At the PBEsol level, the perovskite phase of GdScO₃ ((110) film at +2% biaxial strain, space group Pnma, pseudocubic axes a ≤ b) (remark: the same calculation in r2SCAN+rVV10 missed its lab check; r2SCAN+rVV10 missed a lab check of how strain shifts anatase's soft mode) shows a frequency of the a-polarised soft phonon of 171 cm^-1, a soft-mode frequency along the b axis of 171 cm^-1, a soft-mode wavenumber along c of 133 cm^-1, a soft-mode fraction of the ionic dielectric constant along a of 0.26, a soft-mode fraction of the ionic dielectric constant along b of 0.26 and a soft-mode dielectric strength normalised to the sum over all polar phonons (E ∥ c) of 0.55.

At the PBEsol level, rock-salt-structured MgO with 4 Y-for-Mg substitutions and 2 Mg vacancies among 16 formula units (lowest arrangement found, stress-free, space group C2, pseudocubic axes a ≤ b ≤ c) (remark: the same calculation in r2SCAN+rVV10 missed its lab check) shows a frequency of the a-polarised soft phonon of 272 cm^-1, a soft-mode frequency along the b axis of 98 cm^-1, a soft-mode wavenumber along c of 98 cm^-1, a soft-mode fraction of the ionic dielectric constant along a of 0.13, a soft-mode fraction of the ionic dielectric constant along b of 0.14 and a soft-mode dielectric strength normalised to the sum over all polar phonons (E ∥ c) of 0.14.

At the PBEsol level, Pb-alloyed RP Sr₄Ti₃O₁₀ (4 Sr → Pb per 2 f.u.) (lowest arrangement found, stress-free, space group P1, the ideal Ruddlesden-Popper cell's axes a ≤ b) (remark: the same calculation in r2SCAN+rVV10 missed its lab check; the cell is polar, so this may be a frozen ferroelectric's response) shows a frequency of the a-polarised soft phonon of 105 cm^-1, a soft-mode frequency along the b axis of 137 cm^-1, a soft-mode wavenumber along c of 33 cm^-1, a soft-mode fraction of the ionic dielectric constant along a of 0.54, a soft-mode fraction of the ionic dielectric constant along b of 0.13 and a soft-mode dielectric strength normalised to the sum over all polar phonons (E ∥ c) of 0.33.

According to PBEsol, anatase-type TiO₂ containing 1 interstitial H and 1 Ti-site Lu for every 16 formula units (lowest arrangement found, stress-free, space group Pm, the ideal anatase cell's axes a ≤ b) (remark: the same calculation in r2SCAN+rVV10 missed its lab check) has a frequency of the a-polarised soft phonon of 106 cm^-1, a soft-mode frequency along the b axis of 233 cm^-1, a soft-mode wavenumber along c of 303 cm^-1, a soft-mode fraction of the ionic dielectric constant along a of 0.11, a soft-mode fraction of the ionic dielectric constant along b of 0.50 and a soft-mode dielectric strength normalised to the sum over all polar phonons (E ∥ c) of 0.13.